DFT results

Q: What does r2SCAN give for Ca3Au4Sn2 in C2/m?
A: The L* is 78, the redness (a*) is -1, the yellowness (b*) is -1 and the C* (CIELAB color) is 2.

Task: estimate the r2SCAN result for Ir3 Si5 Zr2 in Ibam.
Answer: L* 74, redness (a*) 1, yellowness (b*) 2 and C* (CIELAB color) 2

Task: estimate the r2SCAN result for Rh6 W1 Zn5 in Cmmm.
Answer: L* 80, redness (a*) -1, yellowness (b*) -1 and C* (CIELAB color) 1

Task: estimate the r2SCAN result for Cu3 Eu1 Pd2 in P6/mmm.
Answer: L* 78, redness (a*) 1, yellowness (b*) 4 and C* (CIELAB color) 4

Task: estimate the r2SCAN result for rock-salt ThC in Fm-3m.
Answer: L* 70, redness (a*) 0.00, yellowness (b*) 14 and C* (CIELAB color) 14

Q: What does r2SCAN give for Ga3 Ni7 Zn2 in Fmmm?
A: The L* is 80, the redness (a*) is 0.00, the yellowness (b*) is 15 and the C* (CIELAB color) is 15.

Task: estimate the r2SCAN result for Hf1 Ti1 W14 in Cmmm.
Answer: L* 80, redness (a*) 1, yellowness (b*) 3 and C* (CIELAB color) 3

Task: estimate the r2SCAN result for Sr2Pd3PtZn4 in P-4m2.
Answer: L* 85, redness (a*) -2, yellowness (b*) 12 and C* (CIELAB color) 12

Q: What does r2SCAN give for Ge4 Ir4 La3 in Immm?
A: The L* is 73, the redness (a*) is 2, the yellowness (b*) is 1 and the C* (CIELAB color) is 2.

Task: estimate the r2SCAN result for Ca1 Ni2 Y1 in Amm2.
Answer: L* 77, redness (a*) 1, yellowness (b*) -2 and C* (CIELAB color) 2

Task: estimate the r2SCAN result for B2 Ba1 C2 in P4/mbm.
Answer: L* 56, redness (a*) 3, yellowness (b*) 6 and C* (CIELAB color) 7

Task: estimate the r2SCAN result for Cu1 La1 Pd2 in R-3m.
Answer: L* 77, redness (a*) 1, yellowness (b*) 6 and C* (CIELAB color) 6

Task: estimate the r2SCAN result for Ti5GaSb2 in I4/mcm.
Answer: L* 73, redness (a*) 2, yellowness (b*) 3 and C* (CIELAB color) 4

Task: estimate the r2SCAN result for Ga3 Mg1 Sr2 in Fmmm.
Answer: L* 78, redness (a*) 6, yellowness (b*) 7 and C* (CIELAB color) 9

Q: What does r2SCAN give for YZr5Ru6 in Cmmm?
A: The L* is 75, the redness (a*) is 4, the yellowness (b*) is 2 and the C* (CIELAB color) is 4.

Q: What does r2SCAN give for Al2 Ni2 Zn1 in P-3m1?
A: The L* is 75, the redness (a*) is 0.00, the yellowness (b*) is 6 and the C* (CIELAB color) is 6.